| crystal | space group | case | theory | remark | result |
|---|---|---|---|---|---|
| ZrTiCu<sub>2</sub>Si<sub>4</sub> | P4mm | - | PET-OMAD-S (machine-learned potential) | - | lowest zone-center optical phonon frequency (negative if imaginary) 137.9 cm⁻¹ |
| AgGaGeSe<sub>4</sub> | I-4 | uniaxially strained by +2.4% along [100] | DFT (r2SCAN) | - | lowest zone-center optical phonon frequency (negative if imaginary) 46.32 cm⁻¹; orientationally averaged electronic relative permittivity ε<sub>r</sub>,∞ 7.457; mean long-wavelength refractive index 2.731 |
| KNiF2Cl2 | P4/mmm | - | DFT (r2SCAN) | doubtful | lowest zone-center optical phonon frequency (negative if imaginary) 110.2 cm⁻¹ |
| NaGaSe<sub>2</sub> | I-42d | - | DFT (r2SCAN) | - | lowest zone-center optical phonon frequency (negative if imaginary) 57.69 cm⁻¹; orientationally averaged electronic relative permittivity ε<sub>r</sub>,∞ 4.976; mean long-wavelength refractive index 2.231 |
| SrCa<sub>5</sub>P<sub>3</sub>At<sub>3</sub> | Cm | at 4.5 GPa | DFT-PBEsol | - | lowest zone-center optical phonon frequency (negative if imaginary) 59.44 cm⁻¹; orientationally averaged electronic relative permittivity ε<sub>r</sub>,∞ 7.155; mean long-wavelength refractive index 2.675 |
| KLaTe<sub>2</sub> | R-3m | - | DFT-PBEsol | - | lowest zone-center optical phonon frequency (negative if imaginary) 87.89 cm⁻¹; direction-averaged lattice contribution to the thermal conductivity at room temperature 2.285 W/m-K; lattice thermal conductivity κ<sub>⊥</sub> (normal to c) at room temperature 2.749 W/m-K; phonon thermal conductivity along the c-axis at room temperature 1.357 W/m-K; lattice thermal conductivity (κ<sub>xx</sub> + κ<sub>yy</sub> + κ<sub>zz</sub>)/3 at room temperature with one isotope per element 2.319 W/m-K |
| Cd5MgSTe5 | P3m1 | - | DFT (r2SCAN) | - | lowest zone-center optical phonon frequency (negative if imaginary) 18.94 cm⁻¹ |
| YAg<sub>2</sub>GaS<sub>4</sub> | I-4 | - | MACE-MPA-0 (machine-learned potential) | - | lowest zone-center optical phonon frequency (negative if imaginary) 31.29 cm⁻¹ |
| HfSTe | P6<sub>3</sub>mc | - | r2SCAN+rVV10 | - | lowest zone-center optical phonon frequency (negative if imaginary) 18.01 cm⁻¹ |
| Mg2TeF2 | I4/mmm | - | PET-MAD-S 1.6 (machine-learned potential) | - | lowest zone-center optical phonon frequency (negative if imaginary) 57.76 cm⁻¹ |
| EuVNiAs2 | I-4m2 | - | DFT (r2SCAN) | - | lowest zone-center optical phonon frequency (negative if imaginary) 76.85 cm⁻¹ |
| Mg2NiN2 | C2/m | -1.5% biaxial strain in the (001) plane | PET-MAD-S 1.6 (machine-learned potential) | - | lowest zone-center optical phonon frequency (negative if imaginary) 137.7 cm⁻¹ |
| AgZn<sub>2</sub>Ga | R3m | - | PET-MAD-S 1.6 (machine-learned potential) | - | lowest zone-center optical phonon frequency (negative if imaginary) 55.90 cm⁻¹ |
| WV<sub>3</sub>S<sub>6</sub>Te<sub>2</sub> | P3m1 | - | r2SCAN+rVV10 | - | lowest zone-center optical phonon frequency (negative if imaginary) 17.59 cm⁻¹ |
| HfTiW | Imma | - | DFT-PBEsol | - | lowest zone-center optical phonon frequency (negative if imaginary) 98.09 cm⁻¹; electron-phonon coupling constant λ 0.725; electronic mean free path at room temperature 1.560 nm |
| Y<sub>3</sub>Ru<sub>2</sub>Ga | P4/mmm | - | DFT-PBEsol | - | lowest zone-center optical phonon frequency (negative if imaginary) 70.72 cm⁻¹; basal-plane ρ<sub>e</sub>-ph at room temperature 10.54 uOhm cm; c-axis ρ<sub>e</sub>-ph at room temperature 28.11 uOhm cm; electron-phonon coupling constant λ 0.343; electronic mean free path at room temperature 10.34 nm |
| Mg2CdHg4S7 | R3m | +1% biaxial strain in the (0001) plane | hybrid DFT (HSE06) | - | lowest zone-center optical phonon frequency (negative if imaginary) 18.98 cm⁻¹ |
| Mg<sub>2</sub>STe | R3m | - | DFT-PBEsol | - | lowest zone-center optical phonon frequency (negative if imaginary) 26.45 cm⁻¹; orientationally averaged electronic relative permittivity ε<sub>r</sub>,∞ 5.071; mean long-wavelength refractive index 2.252; birefringence n<sub>∥</sub> − n<sub>⊥</sub> relative to the optic axis -0.024 |
| Zr<sub>3</sub>PtSe<sub>8</sub> | P-3m1 | at 3 GPa | rVV10 | - | lowest zone-center optical phonon frequency (negative if imaginary) 24.73 cm⁻¹ |
| Pb<sub>2</sub>SnSe<sub>3</sub> | P2<sub>1</sub>/m | - | DFT-PBEsol | - | lowest zone-center optical phonon frequency (negative if imaginary) 35.90 cm⁻¹ |
| Ba<sub>2</sub>CuAuO<sub>4</sub> | P4/mmm | - | DFT-PBEsol | - | lowest zone-center optical phonon frequency (negative if imaginary) 70.46 cm⁻¹ |
| ZrTe | P4/nmm | +1.2% isotropic strain within the (001) plane | r2SCAN+D3(BJ) | - | lowest zone-center optical phonon frequency (negative if imaginary) 50.47 cm⁻¹ |
| Ga<sub>3</sub>AlPAs<sub>3</sub> | P3m1 | -2% isotropic strain within the (0001) plane | PET-OMat-S+D3(BJ) (machine-learned potential) | - | lowest zone-center optical phonon frequency (negative if imaginary) 45.10 cm⁻¹ |
| TaRhCo | P6<sub>3</sub>/mmc | +1.5% isotropic strain within the (0001) plane | DFT (r2SCAN) | - | lowest zone-center optical phonon frequency (negative if imaginary) 72.99 cm⁻¹ |
| SnS<sub>2</sub> | Fd-3m | uniaxially strained by -3.6% along [001] | DFT (r2SCAN) | - | lowest zone-center optical phonon frequency (negative if imaginary) 60.81 cm⁻¹ |
| LaInS<sub>2</sub> | R-3m | - | PET-OMAD-S (machine-learned potential) | - | lowest zone-center optical phonon frequency (negative if imaginary) 48.12 cm⁻¹ |
| Heusler TiCu<sub>2</sub>Al | - | -1% isotropic strain within the (110) plane | hybrid DFT (HSE06) | - | lowest zone-center optical phonon frequency (negative if imaginary) 144.9 cm⁻¹ |
| Ti<sub>2</sub>Sn | I4/mmm | shear strain of +3.6% between the [001] and [100] directions | PET-OMAD-S (machine-learned potential) | - | lowest zone-center optical phonon frequency (negative if imaginary) 182.6 cm⁻¹ |
| La<sub>2</sub>RuSe | R-3m | - | MACE-MPA-0 (machine-learned potential) | - | lowest zone-center optical phonon frequency (negative if imaginary) -46.53 cm⁻¹ |
| Sc<sub>6</sub>Sn<sub>2</sub>O | P-3m1 | - | MACE-MPA-0 (machine-learned potential) | - | lowest zone-center optical phonon frequency (negative if imaginary) 106.0 cm⁻¹ |
| YSeI | Pmmn | -3% equibiaxial strain in (001), other strain components zero | HSE06+D3 | - | lowest zone-center optical phonon frequency (negative if imaginary) 39.22 cm⁻¹ |
| La2MnO2 | I4/mmm | - | PET-OMat-S (machine-learned potential) | not the ground state; doubtful: it relaxed to a cell whose proportions differ from the given one's by over 8% | lowest zone-center optical phonon frequency (negative if imaginary) 90.46 cm⁻¹ |